crystal & system & theory & remark & infrared intensity (per cell, field normal to the surface) [km/mol] \\
\hline
α-cristobalite SiO2(101) with 4.9 single silanols per nm² & band of the bend of OH bonded to Si and Zr (one mode per cell) at the reacting site after the step O-SiMe3* + ZrCl4 → O-ZrCl3* + SiMe3Cl (earlier: SiMe3(NMe2) binds at O-H and loses NMe2 as HNMe2), 1.6 nm² cell & r2SCAN+rVV10 & not checked against measurements; the product may have lower forms & 140 \\